Computed values

## Fr3BAsP (Cc)
r2SCAN+rVV10 results
barycentre of the filled part of the P 3p band referenced to the valence band edge E_v: -1.54 eV

## ordered InI0.25Cl0.75 (Cmmm)
r2SCAN+rVV10 results
barycentre of the filled part of the Cl 3p band referenced to the valence band edge E_v: -3.67 eV

## Cu2HfTeS2 (C2/m)
r²SCAN results
barycentre of the filled part of the Te 5p band referenced to the valence band edge E_v: -3.76 eV
S 3p PDOS per atom integrated over occupied states: 4.7
barycentre of the filled part of the S 3p band referenced to the valence band edge E_v: -4.32 eV

## Rb3AcSb2Se6 (C2/m)
r2SCAN+rVV10 results
barycentre of the filled part of the Sb 5s band referenced to the valence band edge E_v: -7.65 eV
Sb 5p PDOS per atom integrated over occupied states: 2.3
Se 4p PDOS per atom integrated over occupied states: 4.8
barycentre of the filled part of the Se 4p band referenced to the valence band edge E_v: -1.71 eV